Crystal  Space group  Method  Energy above hull [meV/atom]  Cohesive energy [eV/atom]  Density [g/cm³]  experimental value
zinc oxide  Pnma  r2SCAN  48  3.74  5.60  ZnO (P63mc): cohesive energy 174 kcal/mol (four-coordinate structure), density 5.61 g/cm³ (theoretical density)